## monoclinic ordered Sc<sub>0.25</sub>In<sub>0.25</sub>Ga<sub>0.5</sub>BN<sub>2</sub> in C2, monoclinic
PET-OMat-S (machine-learned potential) results
bulk modulus: 225 GPa

## rhombohedral YBiI<sub>6</sub> in R3, rhombohedral
LDA results
bulk modulus: 13 GPa

## monoclinic Sc<sub>2</sub>GeSiO<sub>7</sub> in Cm, monoclinic
MACE-MPA-0 (machine-learned potential) results
bulk modulus: 148 GPa

## triclinic ordered Ba<sub>0.5</sub>Sr<sub>1.5</sub>In<sub>2</sub>O<sub>5</sub> in P1, triclinic
SevenNet-0 (machine-learned potential) results
bulk modulus: 98 GPa

## rhombohedral Y<sub>2</sub>CdP<sub>2</sub>Br<sub>2</sub> in R3m, rhombohedral
PBEsol results
bulk modulus: 39 GPa

## cubic Pd (palladium) in Fm-3m, cubic
r2SCAN results
bulk modulus: 186 GPa
measured: bulk modulus 180.8 GPa (298 K, isothermal)

## hexagonal ordered Hf<sub>0.25</sub>Zr<sub>0.75</sub> in P-6m2, hexagonal
PBEsol results
bulk modulus: 102 GPa

## orthorhombic Ca<sub>2</sub>ZnSn in Amm2, orthorhombic
PET-OMAD-S (machine-learned potential) results
bulk modulus: 35 GPa